Hf6N28Na6Ta15 (space group #147) | r²SCAN | net magnetic moment: 0.00 μB per atom
Ir2Ru3Si4Zn (space group #166), H in an interstitial position | r²SCAN | change of the cell's net moment with one H atom added: 0.00 μB
Ba3O2Te(010) slab (space group #63) | RPBE (remark: relaxed again to a b axis 10% longer than its try's) | adsorption energy of H by RPBE: 0.73 eV
Li2MgNi3O8(100) slab (space group #212) | r²SCAN | adsorption energy of H by the try's functional: -2.69 eV
Al3NbO12P2 (space group #20) | r²SCAN | density: 2.30 g/cm³ | energy above competing phases: 51 meV/atom | cohesive energy: 6.11 eV/atom
CsCuSe3Th (space group #63) | HSE06 | calculated band gap: 2.62 eV
O16Ti5W2 (space group #12) | r²SCAN+rVV10 | calculated band gap: 0.00 eV
TiTaNbC3 (space group Imm2), interstitial H | r²SCAN (remark: in a cell of 12 atoms) | binding energy of one added H atom: -1.46 eV | volume that one added H atom takes up: 3.2 Å³